{"formula": "NbP2S8", "sg": "No. 118", "xc": "HSE06", "electronic permittivity": 4.64, "refractive index": 2.15, "birefringence": 0.340, "reflectance below the gap": 0.134, "electronic polarisability [Å³ per formula unit]": 36.6}
{"formula": "Ge8Se7S", "sg": "P-1", "xc": "r2SCAN and r2SCAN+rVV10", "static dielectric constant": 19}
{"formula": "PdSe6Br2", "sg": "P-1", "xc": "r2SCAN+rVV10", "volume [Å³/atom]": 27}
{"formula": "Ag2GeO3", "sg": "Cmc21", "xc": "r2SCAN", "strongest infrared line [cm-1]": 717, "strongest infrared line's intensity [km/mol]": 516, "total infrared intensity [km/mol]": 2922, "highest polar longitudinal frequency [cm-1]": 808}